Simulation summary

orthorhombic Ra3SrO4 (space group Cmmm, orthorhombic)
functional: HISS+SOC
calculated band gap: 3.25 eV

trigonal BeZn3S4 (space group P3m1, trigonal)
functional: PBEsol
elastic constant C13: 47.30 GPa
elastic constant C33: 171.2 GPa
elastic constant C44: 32.18 GPa
Poisson's ratio (Hill average): 0.300
longitudinal speed of sound in a polycrystal: 5.860 km/s
transverse speed of sound in a polycrystal: 3.134 km/s

Sn3S2Te4 (space group P3m1)
functional: vdW-DF3-opt2
volume: 27.8 Å³/atom

CuAu-type AgInS2
functional: PBEsol
lowest optical phonon at the zone centre (negative if imaginary): 38.28 cm⁻¹